wurtzite AlN in P63mc, Ge on Al's site next to a vacancy of Al, charge -1, spin 1/2, about Cs symmetry, nucleus: Al with 4 N at 1.87 to 1.93 Å, 1.87 Å from the atom with the most spin, mean of 2 alike
functional: r²SCAN on HSE06 geometries
²⁷Al C$_{Q}$: 6.53 MHz
spin density integrated over the atom's Voronoi cell: -0.004 electrons